Crystal, Symmetry, Theory, Remark, Formation energy [eV per atom]
HfNi6Zn, "P-6m2, No. 187", WC, doubtful: it includes the strain energy of another functional's geometry, -0.27
InAu2SbBi2, "R3m, No. 160", PBEsol, -, -0.06
Al3As2Sb, "P63mc, No. 186", MACE-MPA-0+D3(BJ) (machine-learned potential), -, -0.28
Sr2SbSnP, "P21/m, No. 11", PET-OMat-S (machine-learned potential), -, -0.78